PBEsol ΔSCF on r2SCAN+rVV10 geometries run on surface-hydroxylated anatase TiO2(001) (4.7 OH_t/nm²), surface Ti atom (bonded to 5 O, and to F of the adsorbate; 1.6 Å below the adsorbate-free surface's top heavy atom; one of 3 alike) beside intact adsorbed HfF4, coverage 0.78 × 10¹⁴ cm⁻² (remark: its lab check passed, but had no case like this; the real surface's full reconstruction is left out; its calibration, in a metal, may not carry over; less sure for a transition metal in a compound) finished: core-level Ti 2p3/2 binding energy (from the vacuum level of the adsorbate-free surface, calibrated to one measured line) = 463.06 eV
HISS run on O vacancy with added 2 F near the interface of HfO2/SiO2 on Si(001) (model 2), depth 0.0 Å in the Si, upper (001) face against SiO2, interface 1 (remark: one site in one model; not checked against measurements) finished: binding energy (positive if bound) relative to 2 free F atoms (charge 0 before and after) = 9.78 eV, binding energy (positive if bound) relative to 2 free F atoms (Fermi level at the VBM of Si) = 9.78 eV, binding energy (positive if bound) relative to 2 free F atoms (Fermi level at mid-gap of Si) = 9.78 eV, binding energy (positive if bound) relative to 2 free F atoms (Fermi level at the CBM of Si) = 9.78 eV
harmonic transition-state theory on r2SCAN+rVV10//rev-vdW-DF2 run on reaction Cu(P(CH3)3)(Cp)* → Cu(P(CH3)3)* + (Cp)* on Al-terminated θ-CuAl2(001) precovered with 21.9 Cu per nm², supercell area of 1.83 nm² (remark: the same calculation in rev-vdW-DF2 missed its lab check on clean surfaces' barriers; the layer has a lower arrangement that the search missed; the saddle has no imaginary mode on a rigid slab; the layer is metastable; may be too fast, as any rise to the separated fragments isn't counted) finished: log10 of the reaction probability per collision from the gas (300 °C) = 0.0
HSE06 on r2SCAN geometries run on amorphous multicomponent oxide with In, Ga and Zn cations in a mole ratio of 1:3:2, O atom (bonded to 2 Ga and 1 Zn; 2.76 Å from the defect) (the higher in coupling of 2 such) at an O vacancy (charge 0; the missing O was bonded to 1 In and 2 Ga; nearest metals Ga at 1.6 Å, Ga at 1.8 Å, In at 2.5 Å, Ga at 3.0 Å and Zn at 3.2 Å) (remark: such values missed their lab check; a learned potential made the glass) finished: quadrupole coupling C_Q of ¹⁷O = 5.78 MHz
RPBE on r2SCAN+rVV10 geometries run on shorted thin-film capacitor of wurtzite-structured Al0.67Sc0.33N(0001) with Ti-terminated TiN(111) as top and bottom electrodes, 8 cation planes thick, ordered alloy with zigzag chains of the rarer cation, rock-salt TiN strained to fit the film, single domain, with In in place of all the outermost cations at its top interface (remark: not checked against measurements; the electrode is strained by up to 5.6%; an interface reacted) finished: difference between the polarities in the two interfaces' mean electron barrier (polarized up minus down) = -0.89 eV, energy difference between the polarities (polarized up minus down) = -1.48 J/m²
r2SCAN run on N on O's site with added H near the interface of amorphous SiO2 on amorphous InGaZnO4, 1.3 Å into the amorphous InGaZnO4 from interface 1 (remark: one site in one model; includes a wider rearrangement of the stack; an unsure charge correction; the passivant doesn't stay bonded at the defect; not checked against measurements) finished: binding energy (positive if bound) relative to a free H atom (charge +5 before and after) = 3.30 eV, binding energy (positive if bound) relative to a free H atom (charge +4 before and after) = 3.36 eV, binding energy (positive if bound) relative to a free H atom (Fermi level at the VBM of amorphous InGaZnO4) = 4.86 eV, binding energy (positive if bound) relative to a free H atom (Fermi level at mid-gap of amorphous InGaZnO4) = 4.10 eV
LDA on r2SCAN+rVV10 geometries run on shorted thin-film capacitor of wurtzite-structured Al0.86Sc0.14N(0001) with N-terminated TaN(111) as top and bottom electrodes, single-domain film of 8 cation layers, zigzag-chain ordering of the minority cation, abrupt interfaces, rocksalt TaN coherently strained to the film (remark: the same calculation in HSE06 missed its lab check; an electrode reconstructed) finished: electron barrier (interface that the polarization points away from) = 2.06 eV, electron barrier (interface that the polarization points toward) = 1.99 eV, hole barrier (interface that the polarization points away from) = 1.24 eV, hole barrier (interface that the polarization points toward) = 1.32 eV
ωB97M-V//r2SCAN+rVV10 run on In(acac)3 adsorbed on hydroxylated bixbyite In2O3(111), with 3.4 bridging OH per nm², 0.56 intact molecules per nm² (remark: not checked against measurements; partly dissociated, with a bond stretched by over 18%; a bond of the surface opens) finished: adsorption energy (negative if bound) = -2.71 eV
rev-vdW-DF2 run on α-cristobalite SiO2(101) with 4.9 single silanols per nm², band of the O-H stretch of OH bonded to Si (one mode per cell) at the reacting site after the step Ge-O-H* + HfCl4 → Ge-O-HfCl3* + HCl (earlier: GeCl4 binds at O-H and loses Cl as HCl, then H2O replaces the grafted group's Cl with OH, releasing HCl (three times)), 1.6 nm² cell (remark: the product may have lower forms) finished: mean length of the stretching bonds = 0.973 Å
r2SCAN on r2SCAN+rVV10 geometries run on hexagonal La2O3(0001) hydroxylated to 10.0 OH groups/nm², adsorbed product of the step O-H* + TiCl4 → O-TiCl3* + HCl, coverage 0.83 × 10¹⁴ cm⁻² (remark: one of several forms of this termination; the surface is metastable, as it has a lower form; the product may have lower forms) finished: shift of the vacuum level by the adsorbate (relative to the adsorbate-free surface) = 1.76 eV
optB88-vdW//rev-vdW-DF2 run on Al(CH3)3_ad → Al(CH3)2_ad + CH3_ad on Br-precovered Al3Ti(110) (Al-term., 8.6 Br_ad/nm²), supercell area of 1.4 nm² (remark: the same calculation in rev-vdW-DF2 missed its lab check on clean surfaces' barriers; the layer has a lower arrangement that the search missed; the surface itself rearranges; counts from the reactant's rearranged layer; the top may be too high, as its layer is in a higher form than the reactant's; may include a further rebuilding of the surface; any barrier to entering the layer is left out) finished: energy of the transition state relative to the gas-phase reactant = 0.15 eV
r2SCAN+rVV10 run on clean Cu(100), C atom (bonded to 2 C and N, and to Cu of the surface) of intact adsorbed aniline, coverage 0.99 × 10¹⁴ cm⁻² finished: shortest bond length C-C = 1.41 Å, longest bond length C-C = 1.42 Å, bond length C-N = 1.41 Å, bond length C-Cu (to the surface) = 2.44 Å, height above the adsorbate-free surface's top heavy atom = 2.2 Å
r2SCAN+rVV10 run on FE Hf0.5Zr0.5O2(001) (Pca2_1) between Si-terminated CoSi2(001) plates with no voltage across them, 8 cation planes thick, ordered alloy, fluorite-type CoSi2 strained to fit the film, abrupt single-domain model, polarization counted from cubic fluorite, with 1/2 O added and 1/2 H added for each outermost cation at its top interface, polarized toward the top interface (remark: not checked against measurements; the electrode is strained by up to 5.1%; an electrode reconstructed) finished: out-of-plane electric field in the film (negative if it opposes the polarization) = -5.7 MV/cm
HSE06 ΔSCF on r2SCAN geometries run on amorphous multicomponent oxide with In, Ga and Zn cations in a mole ratio of 3:2:1, Ga atom (with a share of the trapped electrons; neighbours O at 1.86, 1.93 and 2.14 Å; nearest metal Zn at 2.33 Å; 1.82 Å from the defect) at an O vacancy holding one H (charge -1; as H on metal; the missing O was bonded to 1 In, 1 Ga and 2 Zn; nearest metals Ga at 1.8 Å, Zn at 1.8 Å, In at 2.4 Å, Zn at 2.4 Å and Ga at 2.6 Å) (remark: not checked against measurements; a learned potential made the glass; it may ionize in a larger cell; metals trap two of the electrons, and in HSE06 such forms are almost never as stable as charge +1; without the cell's charged background, about 0.2 eV higher per unit of positive charge) finished: core-level Ga 2p binding-energy shift (relative to its element's mean in the defect-free film) = -0.76 eV
r2SCAN run on In-Zn-O in the amorphous phase (In:Zn at. ratio 1:5), O atom (bonded to 1 In and 3 Zn; 2.57 Å from the defect) at an O vacancy (charge +2; the missing O was bonded to 4 Zn; nearest metals Zn at 1.7 Å, Zn at 2.4 Å, Zn at 2.7 Å, Zn at 2.9 Å and In at 3.1 Å) (remark: not checked against measurements; a learned potential made the glass; includes a lasting rearrangement of the glass; without the cell's charged background, about 0.2 eV higher per unit of positive charge; with the core hole its sign may differ) finished: initial-state O 1s binding-energy shift (relative to its element's mean in the defect-free film) = 0.20 eV, initial-state O 1s binding-energy shift (relative to the same atom without the defect) = 0.28 eV
r2SCAN+rVV10//rev-vdW-DF2 run on the reaction SiH3CH3* → SiH2CH3* + H* on Si-terminated tetragonal WSi2(112) precovered with 18.5 W per nm², 1.24 nm² cell (remark: not checked against measurements; an adsorbed state may be short-lived; it may split as it lands; the layer is metastable) finished: reaction energy (each species adsorbed separately) = -1.39 eV
HISS run on interstitial O near the interface of amorphous Al2O3 on amorphous InGaZn4O7, 4.3 Å into the amorphous InGaZn4O7 from interface 1, bonded to 1 Ga + 1 In + 2 Zn at charge 0, bonded to 2 Al + 1 In + 1 Zn at charge -2 (remark: one site in one model; includes a wider rearrangement of the stack; the defect moves or rebonds away from this site; not converged with the cell's size; its depth differs with its charge; the same calculation in HSE06 missed its lab check) finished: effective correlation energy U (charge -1) = -1.77 eV
r2SCAN+rVV10 on rescaled r2SCAN geometries run on hexagonal tantalum diboride (#191), Cl at an interstitial site (Cl_i), 1 bar Cl2 atmosphere, in the absence of compound formation (remark: not checked against measurements; the real crystal is probably full of vacancies, unlike this ideal one; the small cell strains the interstitial, raising its energy) finished: log10 of the solubility in Cl atoms per host atom (100 °C) = -154.9, log10 of the solubility in Cl atoms per host atom (400 °C) = -88.1, log10 of the solubility in Cl atoms per host atom (800 °C) = -57.2
HSE06 ΔSCF on r2SCAN+rVV10 geometries run on hydroxylated monoclinic HfO2(-111) surface (2.3 terminal OH/nm², 2.3 bridging OH/nm²), C atom (in C5H5Co; bonded to H, 2 C and Co; one of 5 alike) of the adsorbed product of the step O-H* + CoCp2 → O-Co(C5H5)* + CpH, coverage 0.76 × 10¹⁴ cm⁻² (remark: its lab check passed, but had no case like this; the product may have lower forms; less sure, as electrons probably drifted into a level that the hole pulls down; functionals disagree widely) finished: core-level C 1s binding energy (from the vacuum level of the adsorbate-free surface, calibrated to one measured line) = 289.37 eV
rev-vdW-DF2//r2SCAN+rVV10 run on bare p(2×2)-reconstructed Si0.5Ge0.5(100) with buckled dimers, etch step (*Ge)(*GeF)(*Si)SiF → (*Ge)(*Si)SiF2 + *Ge (F moving from its neighbour; once the site has reacted with 1 F2), cell area 1.22 nm² (remark: r2SCAN+rVV10 missed its lab check on barriers; one random arrangement of the alloy) finished: activation barrier = 0.96 eV, reverse barrier = 0.97 eV
r2SCAN+rVV10 run on CF3COOH adsorbed on bare monoclinic ZrO2(-111), coverage 0.75 per nm², intact (remark: not checked against measurements; at best metastable, as a reacted form is lower in r2SCAN+rVV10; a bond of the surface opens) finished: adsorption energy (negative if bound) = -2.18 eV
r2SCAN run on HfZrO4 (Pc), Sc on Hf's site next to interstitial H, polar orthorhombic phase, Hf and Zr in alternate (001) planes, charge -2, atom: Sc with 7 O at 2.13 to 2.41 Å, part of the defect finished: Bader charge of Sc (ground state) = 2.12 e
DD-r2SCAN run on 3C-silicon carbide (#216), Cu atom occupying a Si lattice site (CuSi), total magnetization (μB): 2 for q = -1, 1 for q = -2 (remark: the spin is unsure; such values missed their lab check) finished: emission width at 0 K (hole capture at charge -2) = 0.33 eV
HSE06 run on B-Nb2O5 (C2/c), Pb on Nb's site, with the pure elements as reservoirs (remark: a hybrid suits this metal reservoir poorly; not checked against measurements) finished: formation energy with Fermi level in mid gap = 8.10 eV, most stable charge with Fermi level in mid gap = -1 e, formation energy with Fermi level at valence band top (charge +1) = 7.72 eV, formation energy with Fermi level at valence band top (charge -1) = 10.13 eV, formation energy with Fermi level at valence band top (charge -3) = 16.58 eV
LAK on r2SCAN geometries run on In-Zn-O in the amorphous phase (In:Zn at. ratio 2:1), O atom (bonded to 4 In and 1 Zn; to 3 In and 1 Zn without the defect; 3.01 Å from the defect) at an O vacancy holding one H (charge +1; as H on metal; the missing O was bonded to 2 In and 1 Zn; nearest metals Zn at 1.8 Å, In at 2.1 Å, In at 2.6 Å, In at 3.7 Å and Zn at 3.8 Å) (remark: such values missed their lab check; a learned potential made the glass; includes a lasting rearrangement of the glass; the sign means little, as η is near 1) finished: quadrupole coupling C_Q of ¹⁷O = 1.24 MHz
optB86b-vdW on r2SCAN geometries run on orthorhombic dimolybdenum carbide (#60), Cr atom occupying a Mo lattice site (CrMo), rich limits from the elemental reference phases or the onset of spontaneous vacancy formation, neglecting secondary compound phases (remark: not checked against measurements) finished: solution energy (Mo-rich, Cr from bulk Cr) = 0.36 eV, solution energy (C-rich, Cr from bulk Cr) = 0.08 eV
binary-encounter-Bethe (BEB) theory on G0W0 levels//ωB97X-D3(BJ) run on gaseous SiH3Me, name: methylsilane (remark: not checked against measurements) finished: electron-impact ionization rate coefficient (Maxwellian electrons, kT = 2 eV) = 1.2e-16 m³/s, electron-impact ionization rate coefficient (Maxwellian electrons, kT = 3 eV) = 1.3e-15 m³/s, electron-impact ionization rate coefficient (Maxwellian electrons, kT = 5 eV) = 9.8e-15 m³/s, electron-impact ionization rate coefficient (Maxwellian electrons, kT = 10 eV) = 5.5e-14 m³/s
r2SCAN run on Ga-Zn-O in the amorphous phase (Ga:Zn at. ratio 1:1), Ga atom (with a share of the trapped electrons; neighbours O at 1.88 and 1.92 Å; H at 1.65 Å; nearest metal Ga at 2.52 Å; 1.15 Å from the defect) at an O vacancy holding one H (charge -1; as H on metal; the missing O was bonded to 2 Ga and 1 Zn; nearest metals Ga at 1.2 Å, Ga at 1.7 Å, Zn at 2.7 Å, Ga at 3.5 Å and Zn at 3.6 Å) (remark: not checked against measurements; a learned potential made the glass; metals trap two of the electrons; without the cell's charged background, about 0.2 eV higher per unit of positive charge; with the core hole its sign may differ) finished: initial-state Ga 1s binding-energy shift (relative to its element's mean in the defect-free film) = 0.28 eV, initial-state Ga 1s binding-energy shift (relative to the same atom without the defect) = 0.03 eV
r2SCAN+rVV10 run on Au(111) surface carrying 1.1 adsorbed fluorine atoms per nm², with no termination before adsorption, reaction HF(g) → F(surface) + 1/2 H2(g), 0.87 nm² supercell (remark: this method missed its lab check) finished: mean reaction energy (from zero up to this coverage) = 0.77 eV
DD-PBE0 on HSE06 geometries run on β-Ga2O3 (C2/m), C on O's site next to Zn on Ga's site, charge 0, spin 1/2, on the Ga site with 4 O at a mean 1.84 Å and the O site with 3 Ga at a mean 1.87 Å, about C1 symmetry, nucleus: Zn with 3 O at 1.88 to 1.95 Å and 1 C at 2.15 Å, part of the defect, 2.15 Å from the atom with the most spin finished: quadrupole coupling eQVzz/h of ⁶⁷Zn = 31.0 MHz, net spin on the atom (in its Voronoi cell) = 0.105 electrons
optB88-vdW//rev-vdW-DF2 run on reaction Ir(EtCp)(chd)* → Ir(chd)* + (EtCp)* on Ir(211), chd: 1,3-cyclohexadiene (remark: the same calculation in rev-vdW-DF2 missed its lab check; an adsorbate's ring lies on the surface, and has nearly left its metal) finished: activation barrier from the adsorbed reactant = 0.11 eV
DD-PBE0 on HSE06 geometries run on sinoite (disilicon dinitride oxide), antisite N on the O sublattice paired with antisite O on the N sublattice (NO–ON), charge +1, spin 1/2, about C1 symmetry, nucleus: N with 3 Si at 1.70 to 1.74 Å, 2.68 Å from the atom with the most spin finished: isotropic ¹⁴N hyperfine coupling a = 8.31 MHz, axial ¹⁴N hyperfine coupling b (A∥ = a + 2b) = 2.89 MHz, quadrupole coupling eQVzz/h of ¹⁴N = -2.13 MHz, net spin on the atom (in its Voronoi cell) = 0.049 electrons